Computed values

PET-MAD-S 1.6 (machine-learned potential) gives Sr4PSbICl in P2/m (remark: doubtful: the cell and its end members may not have kept one structure) an enthalpy of mixing ΔH_mix from the P2/m end members Sr4PSbI2 and Sr4PSbCl2 of 30.13 meV/atom.